Task: estimate the HISS result for ZnMgS<sub>2</sub> (space group Pna2<sub>1</sub>, orthorhombic).
Answer: theoretical E<sub>g</sub> (HISS) 4.64 eV and theoretical HISS minimum direct gap minus fundamental gap 0.00 eV

Q: What does DFT (r2SCAN) give for a (102) slab of chalcopyrite MgGeAs<sub>2</sub>?
A: The surface energy is 0.69 J/m².

Q: What does DFT (r2SCAN) give for BiSn<sub>2</sub>Ga (space group R3m, rhombohedral)?
A: The average volume per atom is 33.9 Å³/atom.

Q: What does r²SCAN+rVV10 give for Cd3(AsO4)2 (space group P21/c)?
A: The theoretical density is 5.71 g/cc, the formation energy with respect to competing phases is -14 meV atom⁻¹ and the cohesive energy is 4.00 eV/atom.

Task: estimate the DFT (r2SCAN) result for Mg<sub>3</sub>CuO<sub>4</sub> (space group I4/mmm, tetragonal) (remark: the magnetic order is undecided).
Answer: largest local moment 0.65 μ_B, magnetization 0.16 T and energy gain of the FM state over the most stable alternative spin configuration 1 meV per magnetic atom

Task: estimate the DFT (r2SCAN) result for Al<sub>7</sub>Ag<sub>4</sub>Ca<sub>3</sub> (space group C2/m, monoclinic).
Answer: plasma energy ħω_p (r2SCAN) 4.04 eV, electrical resistivity of a square nanowire 8 nm wide at 300 K (r2SCAN) 30.1 uOhm cm, ρ<sub>ph</sub>(77 K) from Ziman's formula with r2SCAN 4.20 uOhm cm, Drude mean free time of electrons at 300 K from the r2SCAN functional 11.2 fs, relative temperature coefficient of the electron-phonon resistivity, d(ln ρ)/dT, at 300 K 0.366 % per K and resistivity ratio of the least conductive to the most conductive direction at the r2SCAN level 2.29

Q: What does r²SCAN+rVV10 give for a (103) slab of Bi<sub>5</sub>AuBa<sub>8</sub> (space group I-4, tetragonal)?
A: The surface energy is 0.62 J/m².

Q: What does a calculation of effective masses (r²SCAN on HSE06's structure, without spin-orbit coupling) give for Hf3SnO8 (space group P1)?
A: The splitting between the top two valence bands at the VBM is 0.33 eV.

Task: estimate the HSE06 with independent particles result for ilmenite-type MnZnO<sub>3</sub>.
Answer: V<sub>d</sub> (HSE06 bands) 14.3, ion-clamped IPA dielectric constant computed on HSE06 bands 5.42 and HSE06 absorption coefficient at 248 nm 64.80 per μm

Q: What does DFT (r2SCAN) give for Al<sub>2</sub>Si<sub>2</sub>O<sub>7</sub> (space group C2/c, monoclinic)?
A: The lattice thermal conductivity along the a axis at 300 K from the Boltzmann transport equation with r2SCAN is 21.26 W/(m·K), the r2SCAN lattice thermal conductivity κ<sub>L</sub> in the b direction at 300 K from the phonon Boltzmann equation is 20.09 W/(m·K), the c-axis lattice thermal conductivity at 300 K from the Boltzmann transport equation with r2SCAN is 23.60 W/(m·K), the phonon mean free path at 50% cumulative lattice thermal conductivity at 300 K (BTE, r2SCAN) is 138.8 nm, the Tr(κ<sub>L</sub>)/3 of the isotopically pure material at 300 K (BTE, r2SCAN functional) is 21.87 W/(m·K) and the four-phonon scattering fraction for heat-carrying modes at 300 K from the Boltzmann transport equation with r2SCAN is 8.0 %.

Q: What does r²SCAN+U give for a (100) slab of MoYO<sub>3</sub> (space group Pnma, orthorhombic)?
A: The surface energy is 1.65 J/m².

Task: estimate the r²SCAN+rVV10 result for Sn<sub>4</sub>As<sub>3</sub> (space group R3m, rhombohedral).
Answer: E<sub>form</sub> -0.01 eV/atom